Relaxed structures from a DFT study of an adlayer of CH3O on Al-terminated NiAl(100)

They can include metastable forms and reference structures, such as a clean host or a free molecule. Learned potentials proposed many of the starting structures, and made any amorphous part.

A slab (Al48CH3Ni36O), relaxed in rev-vdW-DF2 with the first 48 atoms held:
89
Lattice="10.3862 0 0 -3.9947 9.5872 0 0 0 27.5" pbc="T T F"
Al 1.997 0.4 6
Al 5.992 1.198 6
Al -0.399 1.997 6
Al 3.595 2.796 6
Al 7.59 3.595 6
Al 1.198 4.394 6
Al 5.193 5.193 6
Al -1.198 5.992 6
Al 2.796 6.791 6
Al 6.791 7.59 6
Al 0.399 8.389 6
Al 4.394 9.188 6
Ni 0 0 7.44
Ni 3.995 0.799 7.44
Ni 7.989 1.598 7.44
Ni 1.598 2.397 7.44
Ni 5.593 3.196 7.44
Ni -0.799 3.995 7.44
Ni 3.196 4.794 7.44
Ni 7.19 5.593 7.44
Ni 0.799 6.392 7.44
Ni 4.794 7.19 7.44
Ni -1.598 7.989 7.44
Ni 2.397 8.788 7.44
Al 1.997 0.4 8.881
Al 5.992 1.198 8.881
Al -0.399 1.997 8.881
Al 3.595 2.796 8.881
Al 7.59 3.595 8.881
Al 1.198 4.394 8.881
Al 5.193 5.193 8.881
Al -1.198 5.992 8.881
Al 2.796 6.791 8.881
Al 6.791 7.59 8.881
Al 0.399 8.389 8.881
Al 4.394 9.188 8.881
Ni 0 0 10.321
Ni 3.995 0.799 10.321
Ni 7.989 1.598 10.321
Ni 1.598 2.397 10.321
Ni 5.593 3.196 10.321
Ni -0.799 3.995 10.321
Ni 3.196 4.794 10.321
Ni 7.19 5.593 10.321
Ni 0.799 6.392 10.321
Ni 4.794 7.19 10.321
Ni -1.598 7.989 10.321
Ni 2.397 8.788 10.321
Al 2.005 0.386 11.772
Al 6.035 1.203 11.776
Al -0.407 1.987 11.761
Al 3.61 2.795 11.772
Al 7.573 3.595 11.773
Al 1.205 4.405 11.761
Al 5.149 5.187 11.775
Al -1.205 6.008 11.773
Al 2.78 6.767 11.793
Al 6.78 7.633 11.775
Al 0.412 8.347 11.776
Al 4.41 9.211 11.793
Ni 4.072 0.747 13.159
Ni 1.582 2.407 13.167
Ni -0.792 3.99 13.164
Ni 7.112 5.645 13.151
Ni 4.761 7.212 13.243
Ni 2.433 8.764 13.246
Ni 5.59 3.193 13.294
Ni -1.596 7.993 13.294
Ni 0.039 0.074 13.358
Ni 8.046 1.661 13.359
Ni 3.142 4.729 13.358
Ni 0.763 6.315 13.359
Al 2.09 0.435 14.612
Al 6.014 1.181 14.615
Al 3.598 2.697 14.612
Al 7.58 3.697 14.611
Al 5.174 5.208 14.614
Al -1.296 5.961 14.611
Al 2.789 6.774 14.647
Al 6.77 7.601 14.614
Al 0.424 8.375 14.615
Al 4.407 9.202 14.647
Al -0.349 2.07 14.676
Al 1.151 4.319 14.676
O 0.445 3.165 16.025
H -0.935 4.088 17.306
C -0.02 3.473 17.352
H -0.233 2.534 17.882
H 0.767 4.024 17.887

A slab (Al48CH3Ni36O), relaxed in rev-vdW-DF2 with the first 48 atoms held:
89
Lattice="10.3862 0 0 -3.9947 9.5872 0 0 0 27.5" pbc="T T F"
Al 1.997 0.4 6
Al 5.992 1.198 6
Al -0.399 1.997 6
Al 3.595 2.796 6
Al 7.59 3.595 6
Al 1.198 4.394 6
Al 5.193 5.193 6
Al -1.198 5.992 6
Al 2.796 6.791 6
Al 6.791 7.59 6
Al 0.399 8.389 6
Al 4.394 9.188 6
Ni 0 0 7.44
Ni 3.995 0.799 7.44
Ni 7.989 1.598 7.44
Ni 1.598 2.397 7.44
Ni 5.593 3.196 7.44
Ni -0.799 3.995 7.44
Ni 3.196 4.794 7.44
Ni 7.19 5.593 7.44
Ni 0.799 6.392 7.44
Ni 4.794 7.19 7.44
Ni -1.598 7.989 7.44
Ni 2.397 8.788 7.44
Al 1.997 0.4 8.881
Al 5.992 1.198 8.881
Al -0.399 1.997 8.881
Al 3.595 2.796 8.881
Al 7.59 3.595 8.881
Al 1.198 4.394 8.881
Al 5.193 5.193 8.881
Al -1.198 5.992 8.881
Al 2.796 6.791 8.881
Al 6.791 7.59 8.881
Al 0.399 8.389 8.881
Al 4.394 9.188 8.881
Ni 0 0 10.321
Ni 3.995 0.799 10.321
Ni 7.989 1.598 10.321
Ni 1.598 2.397 10.321
Ni 5.593 3.196 10.321
Ni -0.799 3.995 10.321
Ni 3.196 4.794 10.321
Ni 7.19 5.593 10.321
Ni 0.799 6.392 10.321
Ni 4.794 7.19 10.321
Ni -1.598 7.989 10.321
Ni 2.397 8.788 10.321
Al 2.005 0.386 11.773
Al 6.035 1.203 11.776
Al -0.407 1.987 11.761
Al 3.611 2.795 11.773
Al 7.573 3.595 11.773
Al 1.206 4.405 11.761
Al 5.149 5.187 11.775
Al -1.205 6.007 11.773
Al 2.78 6.767 11.794
Al 6.779 7.633 11.775
Al 0.412 8.347 11.776
Al 4.41 9.211 11.793
Ni 4.073 0.747 13.16
Ni 1.583 2.407 13.168
Ni -0.792 3.99 13.163
Ni 7.112 5.645 13.151
Ni 4.761 7.212 13.244
Ni 2.433 8.764 13.245
Ni 5.591 3.194 13.294
Ni -1.596 7.991 13.294
Ni 0.038 0.074 13.359
Ni 8.046 1.661 13.358
Ni 3.142 4.73 13.359
Ni 0.762 6.314 13.359
Al 2.091 0.434 14.612
Al 6.015 1.182 14.614
Al 3.599 2.696 14.612
Al 7.582 3.697 14.612
Al 5.175 5.208 14.615
Al -1.295 5.96 14.612
Al 2.788 6.775 14.647
Al 6.77 7.601 14.615
Al 0.424 8.374 14.614
Al 4.406 9.202 14.647
Al -0.349 2.07 14.677
Al 1.151 4.318 14.678
O 0.447 3.163 16.026
H -0.917 4.097 17.316
C -0.01 3.469 17.356
H -0.237 2.53 17.882
H 0.786 4.005 17.893

A slab (Al48CH3Ni36O), relaxed in rev-vdW-DF2 with the first 48 atoms held:
89
Lattice="10.3862 0 0 -3.9947 9.5872 0 0 0 27.5" pbc="T T F"
Al 1.997 0.4 6
Al 5.992 1.198 6
Al -0.399 1.997 6
Al 3.595 2.796 6
Al 7.59 3.595 6
Al 1.198 4.394 6
Al 5.193 5.193 6
Al -1.198 5.992 6
Al 2.796 6.791 6
Al 6.791 7.59 6
Al 0.399 8.389 6
Al 4.394 9.188 6
Ni 0 0 7.44
Ni 3.995 0.799 7.44
Ni 7.989 1.598 7.44
Ni 1.598 2.397 7.44
Ni 5.593 3.196 7.44
Ni -0.799 3.995 7.44
Ni 3.196 4.794 7.44
Ni 7.19 5.593 7.44
Ni 0.799 6.392 7.44
Ni 4.794 7.19 7.44
Ni -1.598 7.989 7.44
Ni 2.397 8.788 7.44
Al 1.997 0.4 8.881
Al 5.992 1.198 8.881
Al -0.399 1.997 8.881
Al 3.595 2.796 8.881
Al 7.59 3.595 8.881
Al 1.198 4.394 8.881
Al 5.193 5.193 8.881
Al -1.198 5.992 8.881
Al 2.796 6.791 8.881
Al 6.791 7.59 8.881
Al 0.399 8.389 8.881
Al 4.394 9.188 8.881
Ni 0 0 10.321
Ni 3.995 0.799 10.321
Ni 7.989 1.598 10.321
Ni 1.598 2.397 10.321
Ni 5.593 3.196 10.321
Ni -0.799 3.995 10.321
Ni 3.196 4.794 10.321
Ni 7.19 5.593 10.321
Ni 0.799 6.392 10.321
Ni 4.794 7.19 10.321
Ni -1.598 7.989 10.321
Ni 2.397 8.788 10.321
Al 2.013 0.398 11.772
Al 5.975 1.199 11.773
Al -0.392 2.008 11.761
Al 3.551 2.79 11.775
Al 7.583 3.61 11.773
Al 1.183 4.37 11.794
Al 5.181 5.236 11.775
Al -1.186 5.95 11.776
Al 2.812 6.815 11.793
Al 6.798 7.576 11.772
Al 0.443 8.393 11.776
Al 4.387 9.177 11.76
Ni 10.372 0.009 13.167
Ni 7.997 1.593 13.162
Ni 5.515 3.248 13.151
Ni 3.163 4.816 13.244
Ni 0.835 6.368 13.245
Ni -1.52 7.937 13.158
Ni 3.995 0.797 13.295
Ni 7.192 5.594 13.295
Ni 1.545 2.332 13.359
Ni -0.836 3.917 13.359
Ni 4.832 7.264 13.359
Ni 2.454 8.852 13.358
Al 2.002 0.298 14.611
Al 5.985 1.3 14.614
Al 3.577 2.812 14.615
Al 7.494 3.563 14.613
Al 1.19 4.378 14.647
Al 5.172 5.204 14.615
Al -1.174 5.977 14.614
Al 2.808 6.806 14.647
Al 6.886 7.624 14.611
Al 0.423 8.372 14.614
Al -0.446 1.921 14.677
Al 4.445 9.26 14.677
O 9.236 0.766 16.024
H 7.882 1.706 17.32
C 8.784 1.071 17.356
H 8.552 0.132 17.878
H 9.585 1.599 17.892

A slab (Al48CH3Ni36O), relaxed in rev-vdW-DF2 with the first 48 atoms held:
89
Lattice="10.3862 0 0 -3.9947 9.5872 0 0 0 27.5" pbc="T T F"
Al 1.997 0.4 6
Al 5.992 1.198 6
Al -0.399 1.997 6
Al 3.595 2.796 6
Al 7.59 3.595 6
Al 1.198 4.394 6
Al 5.193 5.193 6
Al -1.198 5.992 6
Al 2.796 6.791 6
Al 6.791 7.59 6
Al 0.399 8.389 6
Al 4.394 9.188 6
Ni 0 0 7.44
Ni 3.995 0.799 7.44
Ni 7.989 1.598 7.44
Ni 1.598 2.397 7.44
Ni 5.593 3.196 7.44
Ni -0.799 3.995 7.44
Ni 3.196 4.794 7.44
Ni 7.19 5.593 7.44
Ni 0.799 6.392 7.44
Ni 4.794 7.19 7.44
Ni -1.598 7.989 7.44
Ni 2.397 8.788 7.44
Al 1.997 0.4 8.881
Al 5.992 1.198 8.881
Al -0.399 1.997 8.881
Al 3.595 2.796 8.881
Al 7.59 3.595 8.881
Al 1.198 4.394 8.881
Al 5.193 5.193 8.881
Al -1.198 5.992 8.881
Al 2.796 6.791 8.881
Al 6.791 7.59 8.881
Al 0.399 8.389 8.881
Al 4.394 9.188 8.881
Ni 0 0 10.321
Ni 3.995 0.799 10.321
Ni 7.989 1.598 10.321
Ni 1.598 2.397 10.321
Ni 5.593 3.196 10.321
Ni -0.799 3.995 10.321
Ni 3.196 4.794 10.321
Ni 7.19 5.593 10.321
Ni 0.799 6.392 10.321
Ni 4.794 7.19 10.321
Ni -1.598 7.989 10.321
Ni 2.397 8.788 10.321
Al 1.981 0.4 11.773
Al 5.999 1.209 11.761
Al -0.444 1.991 11.776
Al 3.589 2.812 11.773
Al 7.575 3.571 11.794
Al 1.187 4.438 11.776
Al 5.205 5.151 11.776
Al -1.182 6.016 11.794
Al 2.803 6.777 11.773
Al 6.834 7.594 11.776
Al 0.392 8.378 11.761
Al 4.41 9.186 11.773
Ni 4.002 0.794 13.162
Ni 1.52 2.449 13.151
Ni -0.831 4.016 13.245
Ni 7.226 5.569 13.245
Ni 4.872 7.138 13.16
Ni 2.382 8.798 13.169
Ni 3.197 4.795 13.294
Ni 6.39 9.585 13.294
Ni 7.936 1.534 13.36
Ni 5.556 3.118 13.358
Ni 0.837 6.465 13.36
Ni -1.54 8.053 13.358
Al 1.99 0.501 14.612
Al -0.417 2.012 14.616
Al 3.499 2.764 14.612
Al 7.581 3.579 14.647
Al 1.178 4.405 14.616
Al 5.218 5.178 14.614
Al -1.187 6.007 14.647
Al 2.891 6.825 14.611
Al 6.815 7.573 14.614
Al 4.399 9.087 14.611
Al 5.945 1.123 14.678
Al 0.451 8.462 14.678
O 1.246 9.556 16.026
H 3.863 0.887 17.313
C 4.78 0.274 17.355
H 5.567 0.826 17.888
H 0.575 8.921 17.885

A slab (Al48CH3Ni36O), relaxed in rev-vdW-DF2 with the first 48 atoms held:
89
Lattice="10.3862 0 0 -3.9947 9.5872 0 0 0 27.5" pbc="T T F"
Al 1.997 0.4 6
Al 5.992 1.198 6
Al -0.399 1.997 6
Al 3.595 2.796 6
Al 7.59 3.595 6
Al 1.198 4.394 6
Al 5.193 5.193 6
Al -1.198 5.992 6
Al 2.796 6.791 6
Al 6.791 7.59 6
Al 0.399 8.389 6
Al 4.394 9.188 6
Ni 0 0 7.44
Ni 3.995 0.799 7.44
Ni 7.989 1.598 7.44
Ni 1.598 2.397 7.44
Ni 5.593 3.196 7.44
Ni -0.799 3.995 7.44
Ni 3.196 4.794 7.44
Ni 7.19 5.593 7.44
Ni 0.799 6.392 7.44
Ni 4.794 7.19 7.44
Ni -1.598 7.989 7.44
Ni 2.397 8.788 7.44
Al 1.997 0.4 8.881
Al 5.992 1.198 8.881
Al -0.399 1.997 8.881
Al 3.595 2.796 8.881
Al 7.59 3.595 8.881
Al 1.198 4.394 8.881
Al 5.193 5.193 8.881
Al -1.198 5.992 8.881
Al 2.796 6.791 8.881
Al 6.791 7.59 8.881
Al 0.399 8.389 8.881
Al 4.394 9.188 8.881
Ni 0 0 10.321
Ni 3.995 0.799 10.321
Ni 7.989 1.598 10.321
Ni 1.598 2.397 10.321
Ni 5.593 3.196 10.321
Ni -0.799 3.995 10.321
Ni 3.196 4.794 10.321
Ni 7.19 5.593 10.321
Ni 0.799 6.392 10.321
Ni 4.794 7.19 10.321
Ni -1.598 7.989 10.321
Ni 2.397 8.788 10.321
Al 1.972 0.39 11.78
Al 5.988 1.201 11.782
Al -0.409 1.979 11.779
Al 3.602 2.797 11.767
Al 7.59 3.57 11.775
Al 1.205 4.397 11.754
Al 5.197 5.209 11.778
Al -1.199 5.998 11.759
Al 2.803 6.802 11.768
Al 6.789 7.591 11.787
Al 0.41 8.398 11.775
Al 4.395 9.188 11.782
Ni 3.943 0.805 13.249
Ni 1.596 2.415 13.217
Ni -0.778 4.005 13.203
Ni 3.198 4.795 13.226
Ni 7.224 5.546 13.234
Ni 0.796 6.387 13.217
Ni 7.985 1.545 13.32
Ni 5.583 3.233 13.282
Ni 4.776 7.234 13.31
Ni -1.565 7.984 13.263
Ni 2.435 8.795 13.31
Ni 6.33 9.563 13.355
Al 1.962 0.404 14.618
Al 5.933 1.22 14.593
Al -0.379 2.044 14.606
Al 3.572 2.81 14.619
Al 7.62 3.57 14.619
Al 1.201 4.399 14.619
Al 5.199 5.23 14.624
Al -1.176 5.975 14.618
Al 2.765 6.755 14.6
Al 6.836 7.533 14.598
Al 0.421 8.393 14.617
Al 4.364 9.182 14.774
O 4.09 9.054 16.492
H 5.77 8.21 17.407
C 5.024 9.023 17.544
H 9.58 0.388 17.625
H 4.5 8.846 18.497

A slab (Al48C4H12Ni36O4), relaxed in rev-vdW-DF2 with the first 48 atoms held:
104
Lattice="10.3862 0 0 -3.9947 9.5872 0 0 0 27.5" pbc="T T F"
Al 1.997 0.4 6
Al 5.992 1.198 6
Al -0.399 1.997 6
Al 3.595 2.796 6
Al 7.59 3.595 6
Al 1.198 4.394 6
Al 5.193 5.193 6
Al -1.198 5.992 6
Al 2.796 6.791 6
Al 6.791 7.59 6
Al 0.399 8.389 6
Al 4.394 9.188 6
Ni 0 0 7.44
Ni 3.995 0.799 7.44
Ni 7.989 1.598 7.44
Ni 1.598 2.397 7.44
Ni 5.593 3.196 7.44
Ni -0.799 3.995 7.44
Ni 3.196 4.794 7.44
Ni 7.19 5.593 7.44
Ni 0.799 6.392 7.44
Ni 4.794 7.19 7.44
Ni -1.598 7.989 7.44
Ni 2.397 8.788 7.44
Al 1.997 0.4 8.881
Al 5.992 1.198 8.881
Al -0.399 1.997 8.881
Al 3.595 2.796 8.881
Al 7.59 3.595 8.881
Al 1.198 4.394 8.881
Al 5.193 5.193 8.881
Al -1.198 5.992 8.881
Al 2.796 6.791 8.881
Al 6.791 7.59 8.881
Al 0.399 8.389 8.881
Al 4.394 9.188 8.881
Ni 0 0 10.321
Ni 3.995 0.799 10.321
Ni 7.989 1.598 10.321
Ni 1.598 2.397 10.321
Ni 5.593 3.196 10.321
Ni -0.799 3.995 10.321
Ni 3.196 4.794 10.321
Ni 7.19 5.593 10.321
Ni 0.799 6.392 10.321
Ni 4.794 7.19 10.321
Ni -1.598 7.989 10.321
Ni 2.397 8.788 10.321
Al 2.022 0.378 11.762
Al 5.992 1.199 11.79
Al -0.423 2.019 11.762
Al 3.625 2.783 11.762
Al 7.59 3.596 11.79
Al 1.169 4.409 11.762
Al 5.218 5.172 11.762
Al -1.198 5.992 11.79
Al 2.772 6.813 11.762
Al 6.82 7.576 11.762
Al 0.4 8.389 11.79
Al 4.365 9.202 11.762
Ni 10.378 0.006 13.145
Ni 1.606 2.392 13.144
Ni 3.188 4.8 13.144
Ni 4.802 7.186 13.144
Ni 4.035 0.773 13.282
Ni 7.95 1.625 13.282
Ni 5.66 3.152 13.326
Ni -0.866 4.04 13.326
Ni 7.231 5.567 13.282
Ni 0.76 6.419 13.282
Ni -1.53 7.945 13.326
Ni 2.33 8.834 13.326
Al 1.96 0.418 14.561
Al -0.362 1.981 14.561
Al 3.565 2.825 14.56
Al 1.23 4.367 14.561
Al 5.156 5.212 14.561
Al 2.834 6.774 14.56
Al 6.761 7.618 14.561
Al 4.425 9.161 14.561
Al 5.995 1.202 14.894
Al 7.591 3.6 14.895
Al -1.195 5.996 14.895
Al 0.401 8.394 14.894
O 5.167 0.025 16.162
O 6.822 2.383 16.162
O 8.365 4.817 16.162
O -0.367 7.177 16.162
H 3.482 0.08 17.403
C 4.515 0.463 17.368
H 7.492 0.852 17.422
H 4.474 1.564 17.4
C 7.474 1.952 17.37
H 8.516 2.313 17.39
H 6.683 4.875 17.406
C 7.717 5.254 17.37
H 0.34 5.646 17.402
H 7.68 6.355 17.407
C 0.288 6.746 17.369
H 1.317 7.139 17.405
H 5.073 0.092 18.242
H 6.933 2.352 18.242
H 8.276 4.877 18.242
H -0.276 7.113 18.242

A slab (Al48C4H12Ni36O4), relaxed in rev-vdW-DF2 with the first 48 atoms held:
104
Lattice="10.3862 0 0 -3.9947 9.5872 0 0 0 27.5" pbc="T T F"
Al 1.997 0.4 6
Al 5.992 1.198 6
Al -0.399 1.997 6
Al 3.595 2.796 6
Al 7.59 3.595 6
Al 1.198 4.394 6
Al 5.193 5.193 6
Al -1.198 5.992 6
Al 2.796 6.791 6
Al 6.791 7.59 6
Al 0.399 8.389 6
Al 4.394 9.188 6
Ni 0 0 7.44
Ni 3.995 0.799 7.44
Ni 7.989 1.598 7.44
Ni 1.598 2.397 7.44
Ni 5.593 3.196 7.44
Ni -0.799 3.995 7.44
Ni 3.196 4.794 7.44
Ni 7.19 5.593 7.44
Ni 0.799 6.392 7.44
Ni 4.794 7.19 7.44
Ni -1.598 7.989 7.44
Ni 2.397 8.788 7.44
Al 1.997 0.4 8.881
Al 5.992 1.198 8.881
Al -0.399 1.997 8.881
Al 3.595 2.796 8.881
Al 7.59 3.595 8.881
Al 1.198 4.394 8.881
Al 5.193 5.193 8.881
Al -1.198 5.992 8.881
Al 2.796 6.791 8.881
Al 6.791 7.59 8.881
Al 0.399 8.389 8.881
Al 4.394 9.188 8.881
Ni 0 0 10.321
Ni 3.995 0.799 10.321
Ni 7.989 1.598 10.321
Ni 1.598 2.397 10.321
Ni 5.593 3.196 10.321
Ni -0.799 3.995 10.321
Ni 3.196 4.794 10.321
Ni 7.19 5.593 10.321
Ni 0.799 6.392 10.321
Ni 4.794 7.19 10.321
Ni -1.598 7.989 10.321
Ni 2.397 8.788 10.321
Al 1.176 4.431 11.737
Al 2.01 0.373 11.755
Al 6.018 1.192 11.835
Al -0.454 2.032 11.771
Al 3.665 2.752 11.753
Al 7.581 3.585 11.837
Al 5.233 5.156 11.767
Al -1.209 6.023 11.779
Al 2.773 6.781 11.753
Al 6.811 7.605 11.757
Al 0.39 8.37 11.782
Al 4.357 9.219 11.779
Ni 1.615 2.427 13.035
Ni 10.352 0.049 13.144
Ni 3.215 4.711 13.1
Ni 4.802 7.196 13.108
Ni 4.007 0.702 13.251
Ni -0.802 4.116 13.264
Ni 7.23 5.663 13.295
Ni 0.74 6.419 13.289
Ni 2.334 8.709 13.318
Ni -1.574 7.974 13.384
Ni 7.968 1.599 13.544
Ni 5.66 3.12 13.484
Al 5.142 5.22 14.547
Al 2.839 6.67 14.548
Al 1.947 0.481 14.556
Al -0.29 2.057 14.569
Al 3.528 2.762 14.559
Al 1.26 4.359 14.555
Al 6.711 7.672 14.608
Al 4.42 9.09 14.626
Al 5.949 1.076 14.743
Al 7.665 3.68 14.725
Al -1.204 6.008 14.899
Al 0.389 8.37 14.907
O 5.535 8.337 15.993
O 8.369 4.739 16.148
O 5.235 0.025 16.163
O -0.363 7.153 16.2
H 0.07 0.242 17.138
H 3.757 1.155 17.133
H 6.639 5.477 17.08
C 7.642 5.078 17.335
H 1.392 7.016 17.339
C 5.877 8.899 17.264
C 4.656 0.554 17.365
H 0.355 5.566 17.366
C 0.347 6.668 17.356
H 6.476 8.171 17.834
H 4.953 9.123 17.82
H 5.394 1.195 17.872
H -2.193 5.839 17.905
H 7.517 4.178 17.957
H 0.378 9.316 18.033
H -0.146 7.037 18.271

A slab (Al48C4H12Ni36O4), relaxed in rev-vdW-DF2 with the first 48 atoms held:
104
Lattice="10.3862 0 0 -3.9947 9.5872 0 0 0 27.5" pbc="T T F"
Al 1.997 0.4 6
Al 5.992 1.198 6
Al -0.399 1.997 6
Al 3.595 2.796 6
Al 7.59 3.595 6
Al 1.198 4.394 6
Al 5.193 5.193 6
Al -1.198 5.992 6
Al 2.796 6.791 6
Al 6.791 7.59 6
Al 0.399 8.389 6
Al 4.394 9.188 6
Ni 0 0 7.44
Ni 3.995 0.799 7.44
Ni 7.989 1.598 7.44
Ni 1.598 2.397 7.44
Ni 5.593 3.196 7.44
Ni -0.799 3.995 7.44
Ni 3.196 4.794 7.44
Ni 7.19 5.593 7.44
Ni 0.799 6.392 7.44
Ni 4.794 7.19 7.44
Ni -1.598 7.989 7.44
Ni 2.397 8.788 7.44
Al 1.997 0.4 8.881
Al 5.992 1.198 8.881
Al -0.399 1.997 8.881
Al 3.595 2.796 8.881
Al 7.59 3.595 8.881
Al 1.198 4.394 8.881
Al 5.193 5.193 8.881
Al -1.198 5.992 8.881
Al 2.796 6.791 8.881
Al 6.791 7.59 8.881
Al 0.399 8.389 8.881
Al 4.394 9.188 8.881
Ni 0 0 10.321
Ni 3.995 0.799 10.321
Ni 7.989 1.598 10.321
Ni 1.598 2.397 10.321
Ni 5.593 3.196 10.321
Ni -0.799 3.995 10.321
Ni 3.196 4.794 10.321
Ni 7.19 5.593 10.321
Ni 0.799 6.392 10.321
Ni 4.794 7.19 10.321
Ni -1.598 7.989 10.321
Ni 2.397 8.788 10.321
Al 2.012 0.391 11.739
Al 3.631 2.754 11.749
Al 1.165 4.436 11.743
Al 2.792 6.788 11.74
Al 6.002 1.179 11.812
Al -0.477 2.043 11.756
Al 5.253 5.152 11.771
Al -1.21 6.016 11.806
Al 6.83 7.586 11.761
Al 0.416 8.378 11.783
Al 4.359 9.201 11.756
Al 7.572 3.603 11.859
Ni 1.539 2.429 13.017
Ni 10.347 0.052 13.1
Ni 3.239 4.752 13.084
Ni 4.828 7.166 13.086
Ni 4.007 0.719 13.255
Ni -0.808 4.111 13.345
Ni 0.821 6.43 13.29
Ni -1.534 8.05 13.309
Ni 7.929 1.559 13.421
Ni 5.553 3.072 13.43
Ni 2.385 8.691 13.378
Ni 7.231 5.691 13.495
Al 1.925 0.509 14.547
Al -0.353 2.034 14.564
Al 3.45 2.763 14.554
Al 1.273 4.348 14.555
Al 5.159 5.176 14.598
Al 2.897 6.659 14.592
Al 6.758 7.743 14.604
Al 4.454 9.111 14.591
Al 5.946 1.085 14.741
Al 7.585 3.603 14.695
Al -1.144 6.094 14.73
Al 0.399 8.389 14.893
O 4.085 5.958 15.944
O 5.563 8.38 15.96
O 5.204 0.04 16.173
O -0.435 7.156 16.161
H 3.897 1.416 17.074
H 0.761 5.706 17.091
H 0.06 0.197 17.231
C 4.583 0.591 17.346
H 3.181 4.684 17.331
C 3.866 5.552 17.294
C 0.175 6.612 17.34
C 5.844 8.861 17.276
H 4.829 5.27 17.75
H 0.851 7.355 17.791
H 6.397 8.089 17.834
H 4.896 9.076 17.795
H 3.429 6.389 17.862
H 0.003 9.401 17.859
H 5.363 0.974 18.022
H -0.609 6.341 18.065

A slab (Al48C4H12Ni36O4), relaxed in rev-vdW-DF2 with the first 48 atoms held:
104
Lattice="10.3862 0 0 -3.9947 9.5872 0 0 0 27.5" pbc="T T F"
Al 1.997 0.4 6
Al 5.992 1.198 6
Al -0.399 1.997 6
Al 3.595 2.796 6
Al 7.59 3.595 6
Al 1.198 4.394 6
Al 5.193 5.193 6
Al -1.198 5.992 6
Al 2.796 6.791 6
Al 6.791 7.59 6
Al 0.399 8.389 6
Al 4.394 9.188 6
Ni 0 0 7.44
Ni 3.995 0.799 7.44
Ni 7.989 1.598 7.44
Ni 1.598 2.397 7.44
Ni 5.593 3.196 7.44
Ni -0.799 3.995 7.44
Ni 3.196 4.794 7.44
Ni 7.19 5.593 7.44
Ni 0.799 6.392 7.44
Ni 4.794 7.19 7.44
Ni -1.598 7.989 7.44
Ni 2.397 8.788 7.44
Al 1.997 0.4 8.881
Al 5.992 1.198 8.881
Al -0.399 1.997 8.881
Al 3.595 2.796 8.881
Al 7.59 3.595 8.881
Al 1.198 4.394 8.881
Al 5.193 5.193 8.881
Al -1.198 5.992 8.881
Al 2.796 6.791 8.881
Al 6.791 7.59 8.881
Al 0.399 8.389 8.881
Al 4.394 9.188 8.881
Ni 0 0 10.321
Ni 3.995 0.799 10.321
Ni 7.989 1.598 10.321
Ni 1.598 2.397 10.321
Ni 5.593 3.196 10.321
Ni -0.799 3.995 10.321
Ni 3.196 4.794 10.321
Ni 7.19 5.593 10.321
Ni 0.799 6.392 10.321
Ni 4.794 7.19 10.321
Ni -1.598 7.989 10.321
Ni 2.397 8.788 10.321
Al 2.027 0.362 11.743
Al -0.431 2.037 11.748
Al 1.187 4.404 11.736
Al 6.79 7.596 11.739
Al 3.672 2.751 11.755
Al 7.583 3.61 11.808
Al 5.225 5.176 11.753
Al -1.214 6.004 11.777
Al 2.757 6.8 11.763
Al 0.412 8.368 11.806
Al 4.335 9.225 11.775
Al 6.01 1.187 11.858
Ni 1.652 2.374 13.026
Ni 10.346 0.045 13.098
Ni 3.231 4.74 13.099
Ni 4.756 7.209 13.092
Ni -0.802 4.084 13.25
Ni 4.004 0.699 13.325
Ni 7.187 5.678 13.343
Ni 0.751 6.339 13.289
Ni -1.626 7.94 13.292
Ni 8.035 1.688 13.408
Ni 5.667 3.233 13.431
Ni 2.341 8.679 13.53
Al 1.929 0.444 14.548
Al -0.262 2.041 14.561
Al 3.553 2.759 14.561
Al 1.266 4.292 14.561
Al 5.134 5.263 14.584
Al 2.837 6.626 14.615
Al 6.692 7.71 14.587
Al 4.432 9.19 14.61
Al 6 1.189 14.696
Al 7.67 3.68 14.717
Al 0.305 8.31 14.726
Al -1.204 5.992 14.87
O 4.041 5.977 15.975
O 5.524 8.413 15.957
O 8.418 4.714 16.143
O -0.416 7.252 16.142
H 6.889 5.784 17.101
H 0.096 0.194 17.213
H 2.989 4.664 17.218
C 7.697 5.061 17.33
C 3.753 5.462 17.276
C 5.826 8.896 17.267
H 0.5 5.847 17.398
C 0.27 6.926 17.36
H 1.216 7.489 17.425
H 4.668 5.042 17.719
H 7.25 4.155 17.769
H 6.333 8.103 17.841
H 4.891 9.173 17.779
H 3.385 6.279 17.918
H -2.005 5.514 18.062
H -0.361 7.201 18.221
